First-principles data

r2SCAN gives a (112̄0)-oriented surface of trigonal Mo₂Ru₃Ni (P3m1) (5.4 Å film) a work function φ of 4.37 eV.